Calculated properties

Formula  Space group  System  Functional  Result  experimental value
Ge1 Sn1  P63mc  -0.8% axial strain in the [11-20] direction  DFT (PBE)  volume 29.8 Å³/atom  -
Hf1 O6 Pb2 Sn1  P4/mmm  -  PBE0@PBE  calculated smallest direct gap 4.317 eV  -
Ge1 Hf1 Mn1  P-62m  +1.5% [0001] uniaxial strain, lateral dimensions fixed  DFT (r2SCAN)  calculated band gap 0.00 eV  -
L12 Ni3Au  -  -  DFT (r2SCAN)  net moment 0.49 μB/atom  Ni0.75Au0.25 (alloy, Fm-3m): saturation moment per atom = 0.32 μB (quenched solid solution, from saturation magnetisation extrapolated to 0 K)